At the DFT-r2SCAN level, P_Si + H near the SiO$_2$/Si(001) interface (model 3) (depth in Si = 7.7 Å, relative to interface 1) (remark: one site in one model; shallow levels aren't counted; the passivant doesn't stay bonded at the defect; its depth differs with its charge) shows an equilibrium charge state at E$_F$ = E$_{VBM}$ of Si of 2 e and a defect charge state with the Fermi level at the Si conduction band edge of 0.00 e. At the DFT-r2SCAN level, a Si vacancy near the interface of Si2N2O on Si(001) (5.0 Å into the Si from interface 2, at a site bonded to 4 Si) (remark: one site in one model; shallow levels aren't counted; a nearby site is lower; a lower state of another sort isn't counted) shows an equilibrium charge state at E$_F$ = E$_{VBM}$ of Si of 0.00 e and a defect charge state with the Fermi level at the Si conduction band edge of -1 e.